DFT results

| formula | symmetry | functional | result |
|---|---|---|---|
| Ba2LaGaTe5 | P-1 | r2SCAN+rVV10 | effective mass of electrons at an angle of 2° to the crystallographic b axis 0.34 m_e; conduction-band effective mass 11° off the bc-plane normal 0.53 m_e; electron effective mass at 7° from the normal to the ab plane 1.4 m_e |
| Cs3Sr2UO6 | C2/m | r2SCAN+U | electron DOS effective mass 1.3 m_e; CB effective density of states at 300 K 3.8e+19 cm⁻³; separation between the lowest conduction band and the next one of the same spin 0.51 eV; separation between the spin-up and spin-down conduction band minima 0.01 eV; hole DOS effective mass 23 m_e; effective density of states for holes at T = 300 K 2.7e+21 cm⁻³ |